Calculated properties

clean W(110) surface, full inhibitor layer of p-toluidine (bound by toluidine → C7H8N* + ½ H2), 2.0 molecules per nm² in a 1.48 nm² surface cell by r²SCAN+rVV10 => mean length of the C-W bonds to the surface 2.44 Å, mean length of the N-W bonds to the surface 2.24 Å, mean Bader charge of a molecule's largest adsorbed fragment -1.69 e, change in the cell's dipole moment from the uninhibited surface (positive if its positive end points outward) 1.98 e Å